Computed values

According to PET-MAD-S 1.6 (machine-learned potential), MgYCuZn in F-43m, No. 216 (at the lattice parameters of MgScCuZn) (remark: without LO-TO splitting) has a top zone-centre optical mode of 267 cm⁻¹.